Computed values

α-cristobalite SiO2(101) with 4.9 NH2 per nm², etch step (*O)2SiF2 + HF(g) + H2O(g) → (*O)SiF3 + *OH + H2O(g) (HF breaking the Si-O back bond, with H2O as the proton's relay; once the site has reacted with 1 HF), 1.63 nm² cell
functional: transition-state theory on HSE06-D3(BJ)//r2SCAN+rVV10 with a CCSD(T) cluster correction
remark: r2SCAN+rVV10 missed its lab check on barriers; the surface is metastable, as it has a lower form
log10 of the rate constant in s⁻¹ for reaction from the adsorbed state at 25 °C: -12.1
log10 of the rate constant in s⁻¹ for reaction from the adsorbed state at 250 °C: -2.3
log10 of the rate constant in s⁻¹ for reaction from the adsorbed state at 600 °C: 3.0